DFT results

With PET-MAD-S 1.6 (machine-learned potential), we obtain for tetragonal ZnCu2 (I4/mmm) (+2% biaxial strain in the (001) plane) a minimum optical phonon frequency ω_min at the Γ point (imaginary modes negative) of 188.7 1/cm.